Computed values

1. cubic CoSi₂ (space group Fm3̄m), freestanding 0.71 nm thick membrane with (100) surface orientation, made, 5 atomic layers, both faces Si-terminated, with 7.1 H atoms/nm² adsorbed in an ordered layer on the top face, 300 K, current along [011]: r2SCAN meta-GGA (remark: not checked against measurements) ballistic electrical conductance per unit transverse length 6.70 G₀/nm, specific ballistic conductance G_b/A 0.733 ×10¹⁵ S/m², (G_bal/A)/(G_bal/A)_bulk 0.917, σ/σ_bulk (same constant τ) 0.834, ballistic conductance ratio G/G_clean (same crystallographic direction) 0.934
2. cubic ScAl₃ (space group Pm3̄m), freestanding 1.02 nm thick membrane with (100) surface orientation, made, 5 atomic layers, both faces Al-terminated, with 6 Cl atoms/nm² adsorbed in an ordered layer on the top face, 300 K, current along [011]: r2SCAN meta-GGA (remark: not checked against measurements) ballistic electrical conductance per unit transverse length 5.22 G₀/nm, specific ballistic conductance G_b/A 0.396 ×10¹⁵ S/m², (G_bal/A)/(G_bal/A)_bulk 0.693, σ/σ_bulk (same constant τ) 0.576, ballistic conductance ratio G/G_clean (same crystallographic direction) 0.752
3. cubic AlRh (space group Pm3̄m), freestanding 0.45 nm thick membrane with (100) surface orientation, made, 3 atomic layers, both faces Al-terminated, 300 K, current along [011]: RPBE on rescaled r2SCAN geometries (remark: not checked against measurements; the relaxation wasn't fully converged; functionals differ widely on its moments) ballistic electrical conductance per unit transverse length 5.95 G₀/nm, specific ballistic conductance G_b/A 1.02 ×10¹⁵ S/m², (G_bal/A)/(G_bal/A)_bulk 2.43, σ/σ_bulk (same constant τ) 1.72, relative contribution of the majority spin channel to the total ballistic conductance 60 %
4. NiSi (space group Pnma), free-standing 3.07 nm thick (100) film, 48 atomic layers, both faces Si-terminated and cut 0.87 Å above the next Ni layer, 300 K, current along [010]: RPBE on rescaled r2SCAN geometries (remark: not checked against measurements) ballistic electrical conductance per unit transverse length 19.4 G₀/nm, specific ballistic conductance G_b/A 0.483 ×10¹⁵ S/m², (G_bal/A)/(G_bal/A)_bulk 0.858, σ/σ_bulk (same constant τ) 0.602
5. cubic Ir (space group Fm3̄m), freestanding 1.16 nm thick membrane with (100) surface orientation, made, 6 atomic layers, with 6.7 O atoms/nm² adsorbed in an ordered layer on the top face, 300 K, current along [001]: RPBE on rescaled r2SCAN geometries (remark: not checked against measurements) ballistic electrical conductance per unit transverse length 19.7 G₀/nm, specific ballistic conductance G_b/A 1.31 ×10¹⁵ S/m², (G_bal/A)/(G_bal/A)_bulk 0.650, σ/σ_bulk (same constant τ) 0.379, ballistic conductance ratio G/G_clean (same crystallographic direction) 0.763
6. cubic Ta (space group Im3̄m), freestanding 1.81 nm thick membrane with (111) surface orientation, made, 19 atomic layers, 300 K, current along [10-1]: r2SCAN meta-GGA (remark: not checked against measurements; magnetic here, unlike the bulk, perhaps spuriously; functionals differ widely on its moments) ballistic conductance per unit width for a Fermi level shift of -0.2 eV 18.6 G₀/nm, ballistic conductance per unit width for a Fermi level shift of -0.1 eV 16.0 G₀/nm, ballistic conductance per unit width for a Fermi level shift of +0.1 eV 14.7 G₀/nm, ballistic conductance per unit width for a Fermi level shift of +0.2 eV 13.6 G₀/nm
7. cubic AlCo (space group Pm3̄m), freestanding 0.73 nm thick membrane with (111) surface orientation, made, 9 atomic layers, both faces Al-terminated, 300 K, current along [10-1]: r2SCAN on rescaled PBEsol geometries (remark: not checked against measurements) ballistic conductance per unit width for a Fermi level shift of -0.2 eV 8.84 G₀/nm, ballistic conductance per unit width for a Fermi level shift of -0.1 eV 8.14 G₀/nm, ballistic conductance per unit width for a Fermi level shift of +0.1 eV 6.44 G₀/nm, ballistic conductance per unit width for a Fermi level shift of +0.2 eV 5.59 G₀/nm
8. cubic Au (space group Fm3̄m), freestanding 0.73 nm thick membrane with (110) surface orientation, made, 5 atomic layers, 300 K, current along [001]: RPBE on rescaled r2SCAN geometries (remark: not checked against measurements) ballistic conductance per unit width for a Fermi level shift of -0.2 eV 6.53 G₀/nm, ballistic conductance per unit width for a Fermi level shift of -0.1 eV 6.77 G₀/nm, ballistic conductance per unit width for a Fermi level shift of +0.1 eV 7.15 G₀/nm, ballistic conductance per unit width for a Fermi level shift of +0.2 eV 7.33 G₀/nm
9. CoSi (space group P213), free-standing 0.51 nm thick (111) film, 8 atomic layers, unlike faces with the top one Co-terminated and cut 0.71 Å above the next Si layer, 300 K, current along [1-21]: RPBE on rescaled r2SCAN geometries (remark: not checked against measurements; a lower magnetic state may have been missed; functionals differ widely on its moments) ballistic electrical conductance per unit transverse length 2.09 G₀/nm, specific ballistic conductance G_b/A 0.316 ×10¹⁵ S/m², (G_bal/A)/(G_bal/A)_bulk 4.14, σ/σ_bulk (same constant τ) 3.87, relative contribution of the majority spin channel to the total ballistic conductance 50 %
10. hexagonal MoP (space group P6̄m2), freestanding 4.93 nm thick membrane with (0001) surface orientation, made, 31 atomic layers, both faces Mo-terminated, 300 K, current along [11-20]: PBEsol + non-self-consistent spin-orbit coupling on rescaled r2SCAN geometries (remark: not checked against measurements) ballistic conductance per unit width for a Fermi level shift of -0.2 eV 37.9 G₀/nm, ballistic conductance per unit width for a Fermi level shift of -0.1 eV 38.6 G₀/nm, ballistic conductance per unit width for a Fermi level shift of +0.1 eV 36.4 G₀/nm, ballistic conductance per unit width for a Fermi level shift of +0.2 eV 35.8 G₀/nm
11. cubic Rh (space group Fm3̄m), freestanding 1.76 nm thick membrane with (111) surface orientation, made, 8 atomic layers, with 8 O atoms/nm² adsorbed in an ordered layer on the top face, 300 K, current along [10-1]: RPBE on rescaled r2SCAN geometries (remark: not checked against measurements; functionals differ widely on its moments) ballistic conductance per unit width for a Fermi level shift of -0.2 eV 36.8 G₀/nm, ballistic conductance per unit width for a Fermi level shift of -0.1 eV 35.3 G₀/nm, ballistic conductance per unit width for a Fermi level shift of +0.1 eV 33.0 G₀/nm, ballistic conductance per unit width for a Fermi level shift of +0.2 eV 32.0 G₀/nm
12. tetragonal Al₂Cu (space group I4/mcm), freestanding 3.96 nm thick membrane with (110) surface orientation, made, 37 atomic layers, both faces Al-terminated and cut 1.35 Å above the next Al layer, 300 K, current along [001]: PBEsol on rescaled r2SCAN geometries (remark: not checked against measurements) ballistic conductance per unit width for a Fermi level shift of -0.2 eV 42.1 G₀/nm, ballistic conductance per unit width for a Fermi level shift of -0.1 eV 43.4 G₀/nm, ballistic conductance per unit width for a Fermi level shift of +0.1 eV 45.0 G₀/nm, ballistic conductance per unit width for a Fermi level shift of +0.2 eV 44.7 G₀/nm
13. cubic Al (space group Fm3̄m), freestanding 1.15 nm thick membrane with (111) surface orientation, made, 5 atomic layers, with 7.3 H atoms/nm² adsorbed in an ordered layer on the top face, 300 K, current along [10-1]: PBEsol on rescaled r2SCAN geometries (remark: not checked against measurements) ballistic conductance per unit width for a Fermi level shift of -0.2 eV 15.0 G₀/nm, ballistic conductance per unit width for a Fermi level shift of -0.1 eV 15.1 G₀/nm, ballistic conductance per unit width for a Fermi level shift of +0.1 eV 15.8 G₀/nm, ballistic conductance per unit width for a Fermi level shift of +0.2 eV 15.5 G₀/nm
14. NiAl (space group Pm-3m), free-standing 0.72 nm thick (100) film, 5 atomic layers, both faces Al-terminated, with 6.1 F atoms/nm² adsorbed in an ordered layer on the top face, 300 K, current along [011]: PBEsol on rescaled r2SCAN geometries (remark: not checked against measurements) ballistic conductance per unit width for a Fermi level shift of -0.2 eV 9.13 G₀/nm, ballistic conductance per unit width for a Fermi level shift of -0.1 eV 8.15 G₀/nm, ballistic conductance per unit width for a Fermi level shift of +0.1 eV 9.22 G₀/nm, ballistic conductance per unit width for a Fermi level shift of +0.2 eV 9.44 G₀/nm
15. orthorhombic RhSi (space group Pnma), freestanding 0.32 nm thick membrane with (001) surface orientation, made, 4 atomic layers, both faces Si-terminated and cut 0.93 Å above the next Rh layer, 300 K, current along [100]: PBEsol + non-self-consistent spin-orbit coupling on rescaled r2SCAN geometries (remark: not checked against measurements; the relaxation wasn't fully converged; functionals differ widely on its moments) ballistic electrical conductance per unit transverse length 4.77 G₀/nm, specific ballistic conductance G_b/A 1.16 ×10¹⁵ S/m², (G_bal/A)/(G_bal/A)_bulk 9.85, σ/σ_bulk (same constant τ) 13.9
16. tetragonal WSi₂ (space group I4/mmm), freestanding 2.27 nm thick membrane with (110) surface orientation, made, 10 atomic layers, 300 K, current along [1-10]: r2SCAN meta-GGA (remark: not checked against measurements) ballistic electrical conductance per unit transverse length 8.12 G₀/nm, specific ballistic conductance G_b/A 0.277 ×10¹⁵ S/m², (G_bal/A)/(G_bal/A)_bulk 2.11, σ/σ_bulk (same constant τ) 1.06
17. cubic AlRu (space group Pm3̄m), freestanding 1.12 nm thick membrane with (111) surface orientation, made, 13 atomic layers, both faces Al-terminated, with 6.5 N atoms/nm² adsorbed in an ordered layer on the top face, 300 K, current along [1-21]: r2SCAN meta-GGA (remark: not checked against measurements; the adsorbed layer is unstable against desorbing as molecules) ballistic conductance per unit width for a Fermi level shift of -0.2 eV 10.6 G₀/nm, ballistic conductance per unit width for a Fermi level shift of -0.1 eV 9.46 G₀/nm, ballistic conductance per unit width for a Fermi level shift of +0.1 eV 7.52 G₀/nm, ballistic conductance per unit width for a Fermi level shift of +0.2 eV 5.93 G₀/nm
18. cubic Cu (space group Fm3̄m), freestanding 0.76 nm thick membrane with (110) surface orientation, made, 6 atomic layers, with 5.5 Cl atoms/nm² adsorbed in an ordered layer on the top face, 300 K, current along [001]: RPBE on rescaled r2SCAN geometries (remark: not checked against measurements) ballistic conductance per unit width for a Fermi level shift of -0.2 eV 6.77 G₀/nm, ballistic conductance per unit width for a Fermi level shift of -0.1 eV 7.10 G₀/nm, ballistic conductance per unit width for a Fermi level shift of +0.1 eV 8.24 G₀/nm, ballistic conductance per unit width for a Fermi level shift of +0.2 eV 8.06 G₀/nm
19. cubic Mo (space group Im3̄m), freestanding 0.63 nm thick membrane with (100) surface orientation, made, 4 atomic layers, 300 K, current along [011]: r2SCAN meta-GGA (remark: not checked against measurements; magnetic here, unlike the bulk, perhaps spuriously; functionals differ widely on its moments) ballistic conductance per unit width for a Fermi level shift of -0.2 eV 10.2 G₀/nm, ballistic conductance per unit width for a Fermi level shift of -0.1 eV 9.42 G₀/nm, ballistic conductance per unit width for a Fermi level shift of +0.1 eV 8.45 G₀/nm, ballistic conductance per unit width for a Fermi level shift of +0.2 eV 7.81 G₀/nm
20. MoSi2 (space group I4/mmm), free-standing 1.78 nm thick (101) film, 18 atomic layers, both faces Si-terminated and cut 0.99 Å above the next Mo layer, 300 K, current along [010]: PBEsol on rescaled r2SCAN geometries (remark: not checked against measurements) ballistic electrical conductance per unit transverse length 8.19 G₀/nm, specific ballistic conductance G_b/A 0.358 ×10¹⁵ S/m², (G_bal/A)/(G_bal/A)_bulk 3.04, σ/σ_bulk (same constant τ) 2.07
21. cubic NiSi₂ (space group Fm3̄m), freestanding 0.62 nm thick membrane with (111) surface orientation, made, 6 atomic layers, both faces Si-terminated and cut 0.78 Å above the next Ni layer, with 8 F atoms/nm² adsorbed in an ordered layer on the top face, 300 K, current along [1-21]: r2SCAN meta-GGA (remark: not checked against measurements) ballistic electrical conductance per unit transverse length 5.65 G₀/nm, specific ballistic conductance G_b/A 0.704 ×10¹⁵ S/m², (G_bal/A)/(G_bal/A)_bulk 1.23, σ/σ_bulk (same constant τ) 1.30